DFT results

Task: estimate the r2SCAN+rVV10 result for Ba6Sb2NSe in P21/c.
Answer: volume per atom 37.8 Å³/atom

Q: What does r2SCAN+U+rVV10 give for Ag3MnCl8 in C2/m?
A: The volume per atom is 23.5 Å³/atom.